Within DFT (r2SCAN), the (100) surface of Ra3ScRhO6 (space group C2/m) is found to have a surface energy per unit area of 0.37 J/m2.
Within VASP (PBEsol), GaAs with 2.3×10¹³ cm⁻³ Ge at +0.6% strain (remark: the next with an even envelope) is found to have a next-level splitting of 15.7 meV.
Within DFT (PBE), antiperovskite Co<sub>3</sub>ZnC is found to have an average volume per atom of 10.4 Å^3/atom.
ordered fcc (L1_2) Ir<sub>3</sub>V at a degree of V richness of 0.7 was studied in DFT (PBE), where its mean specific surface energy equals 2.68 J/m2 and its work function spread equals 348 meV.